interface of Ag0.5K0.5TaO3 with SrSnO3, coherently strained to (001)-oriented SrSnO3 | a dielectric-dependent hybrid with spin–orbit coupling (remark: this method failed a lab check: barrier for electrons) | electron barrier from the first layer into the second -0.015 eV